In₂SSe₂ quintuple layer of α-In₂Se₃ type (Se-In-Se-In-S from the top), polar form with its fourfold metal at the bottom, uniform polarization reversal at fixed lattice by DFT-PBEsol (remark: not checked against measurements) -> switching barrier (from the polar form) 36.17 meV per 5-atom cell, switching barrier (back from the reversed form) 27.95 meV per 5-atom cell